DFT results

crystal & case & method & remark & result \\
\hline
decomposition of surface-bound Mo(cyclo-CCHCHCHCH) to adsorbed Mo and adsorbed cyclo-CCHCHCHCH on molybdenum (110) & - & harmonic transition-state theory on r²SCAN+rVV10//rev-vdW-DF2 & the same calculation in rev-vdW-DF2 missed its lab check on barriers; an adsorbate's ring lies on the surface, and has nearly left its metal; the saddle has no imaginary mode on a rigid slab & log10 of the forward rate constant in s⁻¹ (200 °C) 10.6; log10 of the forward rate constant in s⁻¹ (300 °C) 10.9; log10 of the forward rate constant in s⁻¹ (400 °C) 11.1 \\
the reaction Ru(dmpd)2* → Ru(CH3C(CH)CHC(CH2)CH3)(dmpd)* + H* on Ru(0001) precovered with 3.8 NH per nm² & 1.59 nm² cell, dmpd: 2,4-dimethylpentadienyl & harmonic transition-state theory on RPBE//rev-vdW-DF2 & may be too fast, as any rise to the separated fragments isn't counted; the reactant is unbound in this method, so this means little & log10 of the forward rate constant in s⁻¹ (200 °C) 11.0; log10 of the forward rate constant in s⁻¹ (300 °C) 11.5; log10 of the forward rate constant in s⁻¹ (400 °C) 11.9 \\
elementary step Ta(CH3)3Cl2* → Ta(CH2)(CH3)2Cl2* + H* on the Al termination of Al3Ta(110) at 17.9 nm⁻² Ta precoverage & 1.4 nm² cell & harmonic transition-state theory on optB88-vdW//rev-vdW-DF2 & the same calculation in rev-vdW-DF2 missed its lab check on clean surfaces' barriers; it may split as it lands; may be too fast, as any rise to the separated fragments isn't counted & log10 of the forward rate constant in s⁻¹ (200 °C) 11.5; log10 of the forward rate constant in s⁻¹ (300 °C) 11.8; log10 of the forward rate constant in s⁻¹ (400 °C) 12.1 \\
Al(CH3)2–H bond-breaking step AlH(CH3)2* → Al(CH3)2* + H* on Al-terminated RuAl(100) with 6.5 CH3 nm⁻² preadsorbed & 1.07 nm² cell & harmonic transition-state theory on optB88-vdW//rev-vdW-DF2 & the same calculation in rev-vdW-DF2 missed its lab check on clean surfaces' barriers; the barrier may be too high, as the path starts above the reactants' lowest state; the layer rearranges into a higher form than its reference, and a lower one may exist & log10 of the forward rate constant in s⁻¹ (200 °C) -2.5; log10 of the forward rate constant in s⁻¹ (300 °C) 0.3; log10 of the forward rate constant in s⁻¹ (400 °C) 2.3; log10 of the reaction probability per collision from the gas (300 °C, if the layer doesn't block it) -9.8 \\
elementary step SiCl4* → SiCl3* + Cl* on the Si termination of NbSi2(10-12) at 16.3 nm⁻² F precoverage & 1.53 nm² cell & harmonic transition-state theory on RPBE//rev-vdW-DF2 & the surface itself rearranges; the layer rearranges into a lower form than its reference; the layer has a lower arrangement that the search missed; the barrier may be too high, as the path starts above the reactants' lowest state; counts from the reactant's rearranged layer; the top may be too high, as its layer is in a higher form than the reactant's; may include a further rebuilding of the surface; may be too fast, as any rise to the separated fragments isn't counted; the reactant is unbound in this method, so this means little & log10 of the forward rate constant in s⁻¹ (200 °C) -36.8; log10 of the forward rate constant in s⁻¹ (300 °C) -28.4; log10 of the forward rate constant in s⁻¹ (400 °C) -22.5 \\
adsorbed CH3NH2 → adsorbed CH2NH2 + adsorbed H on θ-CuAl2(101) with Al/Cu termination & - & harmonic transition-state theory on r²SCAN+rVV10//rev-vdW-DF2 & the same calculation in rev-vdW-DF2 missed its lab check on barriers & log10 of the forward rate constant in s⁻¹ (200 °C) -3.1; log10 of the forward rate constant in s⁻¹ (300 °C) -0.5; log10 of the forward rate constant in s⁻¹ (400 °C) 1.4; log10 of the backward rate constant in s⁻¹ (300 °C, per site at unit coverages) 1.3; log10 of the reaction probability per collision from the gas (300 °C) -6.7 \\
reaction Co(iPr-dad)2* → Co(CH3CH(CH3)NCHCNCH(CH3)CH3)(iPr-dad)* + H* on Co/Si-terminated CoSi(100) precovered with 14.1 Si per nm² & 1.56 nm² cell, iPr-dad: 1,4-diisopropyl-1,4-diazabutadiene & harmonic transition-state theory on RPBE//rev-vdW-DF2 & the surface itself rearranges; may be too fast, as any rise to the separated fragments isn't counted; the reactant is unbound in this method, so this means little & log10 of the forward rate constant in s⁻¹ (200 °C) 6.0; log10 of the forward rate constant in s⁻¹ (300 °C) 7.3; log10 of the forward rate constant in s⁻¹ (400 °C) 8.3 \\
SiH2CH3–H bond-breaking step SiH3CH3* → SiH2CH3* + H* on Si-terminated Mo3Si(110) with 3.0 CO nm⁻² preadsorbed & 1.35 nm² cell & harmonic transition-state theory on RPBE//rev-vdW-DF2 & - & log10 of the forward rate constant in s⁻¹ (200 °C) 10.3; log10 of the forward rate constant in s⁻¹ (300 °C) 10.6; log10 of the forward rate constant in s⁻¹ (400 °C) 10.9; log10 of the backward rate constant in s⁻¹ (300 °C, per site at unit coverages) 10.1; log10 of the reaction probability per collision from the gas (300 °C, if the layer doesn't block it) -0.5 \\
reaction TiCpCl* → Ti(Cp)* + Cl* on Si/Ti-terminated C54-TiSi2(131) (axes a < b < c) & - & harmonic transition-state theory on optB88-vdW//rev-vdW-DF2 & the same calculation in rev-vdW-DF2 missed its lab check on barriers & log10 of the forward rate constant in s⁻¹ (200 °C) 1.2; log10 of the forward rate constant in s⁻¹ (300 °C) 3.3; log10 of the forward rate constant in s⁻¹ (400 °C) 4.8; log10 of the backward rate constant in s⁻¹ (300 °C, per site at unit coverages) 9.3 \\
surface reaction RhF4(ads) → RhF3(ads) + F(ads) on Al/Rh-terminated RhAl(110) initially covered with 7.9 C adatoms per nm² & 1.01 nm² cell & harmonic transition-state theory on rev-vdW-DF2 & this method missed its lab check on clean surfaces' barriers; the surface itself rearranges; the layer rearranges into a lower form than its reference; the layer has a lower arrangement that the search missed; counts from the reactant's rearranged layer; may include a further rebuilding of the surface; the layer is metastable; no saddle was found on the path; further bonds break past the saddle & log10 of the forward rate constant in s⁻¹ (200 °C) 13.0; log10 of the forward rate constant in s⁻¹ (300 °C) 13.1; log10 of the forward rate constant in s⁻¹ (400 °C) 13.1 \\
reaction Ir(CH2CHCHCH2)(Cp)* → Ir(CH2CHCCH2)(Cp)* + H* on Ir(111) precovered with 7.4 O per nm² & 1.61 nm² cell & harmonic transition-state theory on optB88-vdW//rev-vdW-DF2 & the same calculation in rev-vdW-DF2 missed its lab check on clean surfaces' barriers; may be too fast, as any rise to the separated fragments isn't counted & log10 of the forward rate constant in s⁻¹ (200 °C) 8.8; log10 of the forward rate constant in s⁻¹ (300 °C) 9.7; log10 of the forward rate constant in s⁻¹ (400 °C) 10.3 \\
the reaction Hf(cyclo[CCHCHCHCH])(CH3)2(Cp)* → Hf(CH3)2(Cp)* + cyclo[CCHCHCHCH]* on Hf/N-terminated HfN(100) & - & harmonic transition-state theory on RPBE//rev-vdW-DF2 & a much lower path may exist & log10 of the forward rate constant in s⁻¹ (200 °C) -7.6; log10 of the forward rate constant in s⁻¹ (300 °C) -4.0; log10 of the forward rate constant in s⁻¹ (400 °C) -1.5; log10 of the backward rate constant in s⁻¹ (300 °C, per site at unit coverages) -4.7 \\
the reaction Ni(iPr-dad)2* → Ni(iPr-dad)* + iPr-dad* on Al/Ni-terminated NiAl(110) precovered with 1.8 CH3CH(CH2)CH3 per nm² & 1.64 nm² cell, iPr-dad: 1,4-diisopropyl-1,4-diazabutadiene & harmonic transition-state theory on r²SCAN+rVV10//rev-vdW-DF2 & the same calculation in rev-vdW-DF2 missed its lab check on clean surfaces' barriers; DFT didn't follow the whole path; may be too fast, as any rise to the separated fragments isn't counted & log10 of the forward rate constant in s⁻¹ (200 °C) 4.6; log10 of the forward rate constant in s⁻¹ (300 °C) 5.6; log10 of the forward rate constant in s⁻¹ (400 °C) 6.4 \\
dissociation of adsorbed SiH3N(CH3)2 into adsorbed SiH2N(CH3)2 and H on W-covered, Si-terminated tetragonal WSi2(112) (18.5 W nm⁻²) & 1.24 nm² cell & harmonic transition-state theory on optB88-vdW//rev-vdW-DF2 & the same calculation in rev-vdW-DF2 missed its lab check on clean surfaces' barriers; a pose with a barely broken bond is lower; an adsorbed state may be short-lived; it may split as it lands; the saddle has no imaginary mode on a rigid slab; the layer is metastable; may be too fast, as any rise to the separated fragments isn't counted & log10 of the forward rate constant in s⁻¹ (200 °C) 11.7; log10 of the forward rate constant in s⁻¹ (300 °C) 12.0; log10 of the forward rate constant in s⁻¹ (400 °C) 12.1 \\
decomposition of surface-bound PCH3 to surface-bound CH3 and phosphorus adatom on Cu(111) & - & harmonic transition-state theory on r²SCAN+rVV10//rev-vdW-DF2 & the same calculation in rev-vdW-DF2 missed its lab check on barriers & log10 of the forward rate constant in s⁻¹ (200 °C) -1.4; log10 of the forward rate constant in s⁻¹ (300 °C) 1.1; log10 of the forward rate constant in s⁻¹ (400 °C) 2.9; log10 of the backward rate constant in s⁻¹ (300 °C, per site at unit coverages) 5.8 \\
reaction Rh(C2H4)2(acac)* → Rh(C2H4)(acac)* + C2H4* on Rh(211) precovered with 11.2 B per nm² & 1.78 nm² cell, acac: acetylacetonate & harmonic transition-state theory on optB88-vdW//rev-vdW-DF2 & the same calculation in rev-vdW-DF2 missed its lab check on clean surfaces' barriers; DFT didn't follow the whole path; may be too fast, as any rise to the separated fragments isn't counted & log10 of the forward rate constant in s⁻¹ (200 °C) 11.8; log10 of the forward rate constant in s⁻¹ (300 °C) 12.1; log10 of the forward rate constant in s⁻¹ (400 °C) 12.3; log10 of the reaction probability per collision from the gas (300 °C) 0.0 \\